| Crystal | Space group | Method | Result |
|---|---|---|---|
| Sc4PdIn12 | Im-3m | r2SCAN | bare Drude plasma energy 3.03 eV; energy of the lowest-lying plasmon 12.24 eV; plasmonic figure of merit −ε′/ε″ at 633 nm 0.24; percentage of solar radiation absorbed by an opaque slab 34 %; visible light transmittance of a 10 nm film 17 %; mean imaginary part of the interband dielectric function from 800 to 2500 nm 57 |
| CaNi2In9 | P6/mmm | r2SCAN | bare Drude plasma energy 4.50 eV; energy of the lowest-lying plasmon 11.69 eV; plasmonic figure of merit −ε′/ε″ at 633 nm 0.71; percentage of solar radiation absorbed by an opaque slab 29 %; visible light transmittance of a 10 nm film 18 %; bandwidth of hyperbolic dispersion 0.00 eV |